DFT results

Crystal  Symmetry  System  Theory  Result
akimotoite (MgSiO3)  -  (0001) face, 9.1 Å film  revTPSS  electron affinity χ 0.8 eV
Ag2In  R3m, #160  (11-20) face, 7.6 Å film  LDA  workfunction 4.4 eV